1. Sr3Ga2P4 [C2/c]: revM11 theoretical maximum gap around the Fermi energy 5.996 eV, theoretical gap between the highest occupied and lowest unoccupied levels 5.996 eV
2. BaCd, (110)-oriented film, about 9 Å thick: optPBE-vdW workfunction 2.83 eV
3. Rh4Bi3PS4 [R3]: PBE0 (remark: doubtful: it includes the strain energy of another functional's geometry) RhBiS–RhPS mixing energy (P213 endmembers as reference) 76.71 meV/atom
4. HfRuCo2B [P2/m], Ag substituting for Ru, 1 in 6: vdW-DF2 density of electronic states g(E) within roughly 0.4 eV on either side of the Fermi level 0.487 states/eV per atom, spin polarisation of the electronic states near the Fermi level -16.82 %, total magnetic moment per cell 2.797 μ_B, max. atomic spin moment ms 0.340 μ_B
5. RhCoCu2Al6 [P3m1], neutral Co_{Al} center (next to 6 Al, 4 Cu and 1 Rh), 30-atom cell: r2SCAN meta-GGA mean radial shift ⟨Δr⟩ of the defect's first neighbours (negative if inward) -0.034 Å, largest displacement of a host atom 0.141 Å
6. VPtSe4, Nb_{V} center in a sheet, 1 in 6: r2SCAN meta-GGA lattice constant a 3.610 Å, cell parameter along the b axis 5.992 Å, vertical distance between the top and bottom atoms 3.377 Å, average distance from the dopant site to its 6 nearest neighbors 2.604 Å, ΔA_atom/A_atom 1.291 %
7. PbZnTe2 [R3m]: SCAN (remark: doubtful: it includes the strain energy of another functional's geometry) formation energy -0.27 eV/atom
8. CdZn2Te3 [Cmc2_1]: PET-OMat-S (machine-learned potential) incompressibility 40 GPa
9. NiZnAs [F-43m], neutral As vacancy, 24-atom cell: r2SCAN meta-GGA mean radial shift ⟨Δr⟩ of the defect's first neighbours (negative if inward) 0.116 Å, largest displacement of a host atom 0.116 Å
10. CoAlCl6 [C2]: evGW0@r2SCAN theoretical energy gap 4.12 eV
11. CaY2AlO [P4/mmm]: SevenNet-0 (machine-learned potential) volume per atom 21.5 Å3/atom
12. ScPtNiGa [P63mc], (11-20) surface, 10.4 Å film: r2SCAN meta-GGA workfunction 4.28 eV
13. Nb3W3Mo [Cm], Bi_{W} center (site 1 of 3), 1 in 12: HSE06 hybrid DFT density of electronic states g(E) within roughly 0.4 eV on either side of the Fermi level 0.540 states/eV per atom
14. WTi2Si2C5 [R3m], B_{C} center (site 3 of 5), 1 in 20: r2SCAN meta-GGA density of electronic states g(E) within roughly 0.4 eV on either side of the Fermi level 0.209 states/eV per atom
15. ZrTeS4 [P2/m]: HSE06+D3 lattice constant a 5.970 Å, cell parameter along the b axis 3.707 Å, unit cell dimension c 6.528 Å, mass per unit volume 3.989 g/cm³, mean distance to the closest neighbouring atom 2.575 Å, angle β between the conventional lattice vectors a and c 90.48 °
16. Ti2Ag [I4/mmm], Au_{Ti} center, 1 in 18: HSEsol density of electronic states g(E) within roughly 0.4 eV on either side of the Fermi level 0.469 states/eV per atom